Calculated properties

Task: estimate the RPBE//rev-vdW-DF2 result for the elementary step CH2C(N)CH2O* + * → CH2C(CH2)N* + O* on Cu(111).
Answer: activation barrier from the adsorbed reactant 1.17 eV

Task: estimate the RPBE//rev-vdW-DF2 result for Ti(CH3)(NH2)Cl3* dissociation into Ti(CH3)Cl3* and NH2* on the N/Ti-terminated TiN(100) surface.
Answer: activation barrier from the adsorbed reactant 1.18 eV

Q: What does r2SCAN+rVV10//rev-vdW-DF2 give for the reaction MoO(NH)Cl4* → MoOCl4* + NH* on Mo/N-terminated β-Mo2N(001) (remark: the same calculation in rev-vdW-DF2 missed its lab check)?
A: The activation barrier from the adsorbed reactant is 0.46 eV.

Q: What does rev-vdW-DF2 give for the elementary step SiHN(C(CH3)(NCH3))(CH3)* → SiH* + Me-amd* on the silicon-terminated (111) surface of NiSi2 (Me-amd: N,N'-dimethylacetamidinate) (remark: this method missed its lab check; the barrier may be too low, as DFT didn't follow the whole path)?
A: The activation barrier from the adsorbed reactant is 0.72 eV.

Task: estimate the r2SCAN+rVV10//rev-vdW-DF2 result for the reaction PhEt* → cyclo[C(CH2CH2)CHCHCHCHCH]* + H* on Ru(10-15) (PhEt: ethylbenzene) (remark: the same calculation in rev-vdW-DF2 missed its lab check).
Answer: activation barrier from the adsorbed reactant 0.40 eV and energy of the transition state relative to the gas-phase reactant -2.76 eV

Task: estimate the r2SCAN+rVV10//rev-vdW-DF2 result for the elementary step CH3C(CH2)O* + * → CH3CCH2* + O* on Mo(110) (remark: the same calculation in rev-vdW-DF2 missed its lab check).
Answer: activation barrier from the adsorbed reactant 0.65 eV

Q: What does optB88-vdW//rev-vdW-DF2 give for C2H6* → 2 CH3* on Rh(111) (remark: the same calculation in rev-vdW-DF2 missed its lab check)?
A: The activation barrier from the adsorbed reactant is 2.07 eV and the energy of the transition state relative to the gas-phase reactant is 1.72 eV.

Q: What does r2SCAN+rVV10//rev-vdW-DF2 give for the reaction SiCl2N(C(CH3)(NCH3))(CH3)* → SiClN(C(CH3)(NCH3))(CH3)* + Cl* on Si-terminated CoSi2(111) (remark: the same calculation in rev-vdW-DF2 missed its lab check)?
A: The activation barrier from the adsorbed reactant is 0.65 eV.